Computed values

1. Au2GeSSe2 [Imm2, no. 44]: HSE06 formation energy -0.05 eV per atom